DFT results

LDA run on orthorhombic WMoRu4Rh2 (Amm2) finished: electronic density of states near the Fermi level (within about 0.2 eV) = 0.641 states/eV per atom
HSE06 run on ZrVNb2N4 (P3m1) finished: electronic density of states near the Fermi level (within about 0.2 eV) = 0.180 states/eV per atom